Calculated properties

Task: estimate the HSE06-D3(BJ)//r²SCAN+rVV10 result for the etch step (*O)GeF3 + HCl(g) → *OH + GeClF3(g) (HCl breaking the last Ge-O back bond; once the site has reacted with 2 HF; Ge in place of the reacting Si atom; the site also has a dative bond to *OH) on α-cristobalite SiO2(101) with 4.9 single silanols per nm² (1.63 nm² cell) (remark: not checked against measurements).
Answer: reactant adsorption energy (negative if bound) -0.41 eV, ΣE(isolated products) − ΣE(isolated reactants) -0.08 eV, rxn energy (sep. reactants → sep. products, best site found) -0.24 eV and ΔE (separated reactants → adsorbed products) -0.60 eV

Task: estimate the RPBE//r²SCAN+rVV10 result for the reaction GeH2(g) + Cl* → GeH2Cl* (insertion in a surface bond) at a surface Si atom on Cl-covered Si(001)-2×1 (2.36 nm² cell) (remark: not checked against measurements).
Answer: adsorption energy before reaction (negative if bound) 0.30 eV and energy of reaction, from isolated reactants to product -0.84 eV